Computed values

triclinic MgFe2(PO4)2(OH)2·8H2O in P-1, #2 / r2SCAN+U shifted to the HSE06 gap / refractive index in the long-wavelength limit 1.62 / optical permittivity ε_opt 2.62 / optical constant n at 589 nm 1.64 / birefringence in the long-wavelength limit 0.053 / Δn at 589 nm 0.062 / Abbe number 30; vs experiment: refractive index = 1.637 (ushkovite, at 589 nm, triclinic)